{"formula": "FeP4O11", "sg": "P21/c", "xc": "r²SCAN+U", "electrons per atom (filled shells, Fe 3d)": 6.1, "band centre from the valence band top (filled shells, Fe 3d) [eV]": -3.29, "electrons per atom (filled shells, P 3p)": 0.9, "band centre from the valence band top (filled shells, P 3p) [eV]": -7.79, "electrons per atom (filled shells, O 2p)": 4.7, "band centre from the valence band top (filled shells, O 2p) [eV]": -5.58}
{"formula": "Na2Cu2TiTe4", "sg": "C2/m", "xc": "r²SCAN+rVV10", "electrons per atom (filled shells, Cu 3d)": 9.8, "band centre from the Fermi level (filled shells, Cu 3d) [eV]": -2.79, "electrons per atom (filled shells, Ti 3d)": 2.7, "band centre from the Fermi level (filled shells, Ti 3d) [eV]": -2.49, "electrons per atom (filled shells, Te 5s)": 1.8, "band centre from the Fermi level (filled shells, Te 5s) [eV]": -11.60}
{"formula": "Sr2RhCu3Sn4", "sg": "P-4m2", "xc": "DFT (r2SCAN)", "electrons per atom (filled shells, Rh 4d)": 8.6, "band centre from the Fermi level (filled shells, Rh 4d) [eV]": -2.22, "electrons per atom (filled shells, Cu 3d)": 9.8, "band centre from the Fermi level (filled shells, Cu 3d) [eV]": -3.24, "electrons per atom (filled shells, Sn 5s)": 1.6, "band centre from the Fermi level (filled shells, Sn 5s) [eV]": -7.51}
{"formula": "TbNiGe2", "sg": "Cmcm", "xc": "DFT (r2SCAN)", "electrons per atom (filled shells, Ge 4p)": 2.9, "band centre from the Fermi level (filled shells, Ge 4p) [eV]": -3.66}
{"formula": "ZnB2S4O16", "sg": "P21/c", "xc": "DFT (r2SCAN)", "electrons per atom (filled shells, Zn 3d)": 10, "band centre from the valence band top (filled shells, Zn 3d) [eV]": -3.73, "electrons per atom (filled shells, B 2p)": 1.1, "band centre from the valence band top (filled shells, B 2p) [eV]": -7.77, "electrons per atom (filled shells, S 3p)": 1.3, "band centre from the valence band top (filled shells, S 3p) [eV]": -6.60}
{"formula": "AgPS2", "sg": "R-3", "xc": "DFT (r2SCAN)", "electrons per atom (filled shells, Ag 4d)": 9.9, "band centre from the valence band top (filled shells, Ag 4d) [eV]": -3.10, "electrons per atom (filled shells, P 3p)": 2.9, "electrons per atom (filled shells, S 3p)": 4.5, "band centre from the valence band top (filled shells, S 3p) [eV]": -3.44}
{"formula": "BaNiPdAs2", "sg": "I-4m2", "xc": "DFT (r2SCAN)", "electrons per atom (filled shells, Ba 5p)": 6.0, "band centre from the Fermi level (filled shells, Ba 5p) [eV]": -13.81, "electrons per atom (filled shells, Ni 3d)": 8.9, "band centre from the Fermi level (filled shells, Ni 3d) [eV]": -1.81, "electrons per atom (filled shells, Pd 4d)": 9.2, "band centre from the Fermi level (filled shells, Pd 4d) [eV]": -3.83}
{"formula": "YPt2GeSi", "sg": "P4/nmm", "xc": "DFT (r2SCAN)", "electrons per atom (filled shells, Ge 4p)": 2.8, "band centre from the Fermi level (filled shells, Ge 4p) [eV]": -4.24, "electrons per atom (filled shells, Si 3p)": 2.9, "band centre from the Fermi level (filled shells, Si 3p) [eV]": -4.38}